1. ZrN, (10-10)-oriented slab, about 8 Å thick, with Hf for the outermost Zr: PBE work function 3.62 eV